Calculated properties

wurtzite AlN (P63mc), S on N's site next to Zr on Al's site, charge -1, spin 1/2, about C1 symmetry, nucleus: Al with 3 N at 1.85 to 1.87 Å and 1 S at 2.18 Å, 3.76 Å from the atom with the most spin | DD-PBE0 on HSE06 geometries (remark: the ground state is unsure) | ²⁷Al C$_Q$: 8.43 MHz | local spin population from Voronoi analysis: 0.018 electrons
alpha-Al2O3 (R-3c), C on O's site next to Mg on Al's site, charge 0, spin 1/2, about C1 symmetry, nucleus: Al with 5 O at 1.87 to 1.98 Å and 1 C at 1.94 Å, 1.94 Å from the atom with the most spin | DD-PBE0 on HSE06 geometries | ²⁷Al C$_Q$: -12.4 MHz | local spin population from Voronoi analysis: -0.001 electrons